crystal	symmetry	system	theory	remark	result
CoAg	R3̄m	(101̄0) slab, 3.9 Å thick film	GGA-PBE	-	mean distance to the nearest neighbour 2.504 Å; distance between the film's outermost nuclei 2.634 Å; shortest distance between two atoms 2.228 Å
TiTaRu₂	Pmma	(100) slab, 6.7 Å thick film	GGA-PBE	-	mean distance to the nearest neighbour 2.639 Å; distance between the film's outermost nuclei 4.498 Å; shortest distance between two atoms 2.574 Å
WMnCo₂P₂	Pmn2₁	(100) slab, 5.3 Å thick film	GGA-PBEsol	-	mean distance to the nearest neighbour 2.247 Å; distance between the film's outermost nuclei 3.838 Å; shortest distance between two atoms 2.133 Å
Ga₃PAsSb	P3m1	(112̄0) slab, 6.2 Å thick film	GGA-PBE	-	mean distance to the nearest neighbour 2.462 Å; distance between the film's outermost nuclei 5.001 Å; shortest distance between two atoms 2.351 Å
SiGe₂N₄	P2₁/m	(010) slab, 6.0 Å thick film	GGA-PBEsol	-	mean distance to the nearest neighbour 1.725 Å; distance between the film's outermost nuclei 5.090 Å; shortest distance between two atoms 1.628 Å
2H-LiNbS₂	-	(101̄0) slab, 11.5 Å thick film	GGA-PBEsol	-	mean distance to the nearest neighbour 2.452 Å; distance between the film's outermost nuclei 10.64 Å; shortest distance between two atoms 2.398 Å
ordered In₀.₅Ga₀.₅S	Pmn2₁	(100) slab, 3.8 Å thick film	GGA-PBEsol	doubtful	mean distance to the nearest neighbour 2.388 Å; distance between the film's outermost nuclei 2.675 Å; shortest distance between two atoms 2.288 Å
MgSnI₅Br	-	atomically thin sheet	GGA-PBE	-	mean distance to the nearest neighbour 2.826 Å; height between the outermost atoms 3.469 Å; lattice constant a 7.236 Å; lattice constant b 7.278 Å; mean distance from Br to its 2 nearest neighbours 2.703 Å; mean distance from I to its 2 nearest neighbours 2.922 Å
MoCo₂B₄	Immm	(001) slab, 12.4 Å thick film	GGA-PBEsol	-	mean distance to the nearest neighbour 1.925 Å; distance between the film's outermost nuclei 10.60 Å; shortest distance between two atoms 1.782 Å
MoGeSi	I4mm	(110) slab, 9.2 Å thick film	GGA-PBEsol	-	mean distance to the nearest neighbour 2.550 Å; distance between the film's outermost nuclei 7.086 Å; shortest distance between two atoms 2.498 Å
CoPtNi	P3m1	(112̄0) slab, 6.6 Å thick film	GGA-PBE	-	mean distance to the nearest neighbour 2.431 Å; distance between the film's outermost nuclei 5.385 Å; shortest distance between two atoms 2.348 Å
ferroelectric orthorhombic hafnium oxide	-	(100) slab, 10.6 Å thick film	GGA-PBE	-	mean distance to the nearest neighbour 2.016 Å; distance between the film's outermost nuclei 10.28 Å; shortest distance between two atoms 1.971 Å
AgAl	P2/m	(100) slab, 8.6 Å thick film	GGA-PBE	-	mean distance to the nearest neighbour 2.678 Å; distance between the film's outermost nuclei 6.987 Å; shortest distance between two atoms 2.636 Å
rutile germanium dioxide	-	(001) slab, 4.4 Å thick film	GGA-PBE	-	mean distance to the nearest neighbour 1.787 Å; distance between the film's outermost nuclei 3.265 Å; shortest distance between two atoms 1.762 Å
ordered Sc₀.₅In₀.₅N	-	thin (110)-oriented layer, ~9 Å thick ({100} of the parent cubic lattice), outermost Sc replaced by Ga	GGA-PBEsol	-	mean distance to the nearest neighbour 2.187 Å; height between the outermost atoms 6.974 Å; distance from a replaced site to the nearest atom of the rest of the film 2.025 Å
NiAl₅	Cmmm	(100) slab, 7.8 Å thick film	GGA-PBE	-	mean distance to the nearest neighbour 2.612 Å; distance between the film's outermost nuclei 6.196 Å; shortest distance between two atoms 2.422 Å
Li4PCl	R-3m	(11-20) surface, 6.3 Å film	GGA-PBEsol	-	mean distance to the nearest neighbour 2.396 Å; distance between the film's outermost nuclei 4.346 Å; shortest distance between two atoms 2.346 Å
Ti₂PtPdSi₂	Pmn2₁	(100) slab, 7.6 Å thick film	r²SCAN	-	mean distance to the nearest neighbour 2.453 Å; distance between the film's outermost nuclei 6.020 Å; shortest distance between two atoms 2.338 Å
indium	-	thin (001)-oriented layer, roughly 13 Å in thickness, outermost In sites occupied by Pd	GGA-PBE	-	mean distance to the nearest neighbour 2.761 Å; height between the outermost atoms 9.074 Å; distance from a replaced site to the nearest atom of the rest of the film 2.673 Å
cubic Mn3Ga	Fm-3m	(110) surface, 6.0 Å film	GGA-PBEsol	not the ground state; doubtful	mean distance to the nearest neighbour 2.428 Å; distance between the film's outermost nuclei 4.949 Å; shortest distance between two atoms 2.391 Å
LiAg₂	P3̄m1	(0001) slab, 20.5 Å thick film	GGA-PBE	-	mean distance to the nearest neighbour 2.763 Å; distance between the film's outermost nuclei 18.04 Å; shortest distance between two atoms 2.744 Å
ilmenite NaSbO3	R-3	(10-11) surface, 9.0 Å film	GGA-PBE	-	mean distance to the nearest neighbour 2.046 Å; distance between the film's outermost nuclei 8.674 Å; shortest distance between two atoms 1.867 Å
ScCu₂InO₄	C2/m	(010) slab, 6.5 Å thick film	GGA-PBEsol	-	mean distance to the nearest neighbour 1.876 Å; distance between the film's outermost nuclei 4.902 Å; shortest distance between two atoms 1.812 Å
SrZrBi₂	R3̄m	(112̄0) slab, 8.6 Å thick film	GGA-PBEsol	-	mean distance to the nearest neighbour 2.986 Å; distance between the film's outermost nuclei 7.007 Å; shortest distance between two atoms 2.840 Å
TiSSe	P6₃mc	atomically thin sheet, 1 layer thick	PBE+D3(BJ)	-	mean distance to the nearest neighbour 2.456 Å; height between the outermost atoms 2.996 Å; lattice constant a 3.426 Å
SnCuO₂	P4mm	atomically thin sheet, 1 layer thick	PBE+D3(BJ)	-	mean distance to the nearest neighbour 2.024 Å; height between the outermost atoms 1.560 Å; lattice constant a 3.825 Å
h-tungsten trioxide	P6/mmm	(112̄0) slab, 12.4 Å thick film	GGA-PBE	-	mean distance to the nearest neighbour 1.820 Å; distance between the film's outermost nuclei 11.44 Å; shortest distance between two atoms 1.700 Å
Co₄HfZrSi₄	C2/m	(010) slab, 5.5 Å thick film	GGA-PBEsol	-	mean distance to the nearest neighbour 2.318 Å; distance between the film's outermost nuclei 4.027 Å; shortest distance between two atoms 2.165 Å
LiZn	-	thin (111)-oriented layer, roughly 14 Å in thickness, outermost Li sites occupied by Mg	GGA-PBE	-	mean distance to the nearest neighbour 2.633 Å; height between the outermost atoms 13.49 Å; distance from a replaced site to the nearest atom of the rest of the film 2.743 Å
GaBP₂	P3m1	(112̄0) slab, 3.5 Å thick film	GGA-PBE	-	mean distance to the nearest neighbour 1.983 Å; distance between the film's outermost nuclei 2.450 Å; shortest distance between two atoms 1.870 Å
gamma-copper(I) chloride	-	(110) slab, 3.8 Å thick film	GGA-PBE	-	mean distance to the nearest neighbour 2.251 Å; distance between the film's outermost nuclei 2.174 Å; shortest distance between two atoms 2.251 Å
ZrWN₂	P6̄m2	(112̄0) slab, 3.6 Å thick film	GGA-PBEsol	-	mean distance to the nearest neighbour 2.037 Å; distance between the film's outermost nuclei 2.412 Å; shortest distance between two atoms 2.030 Å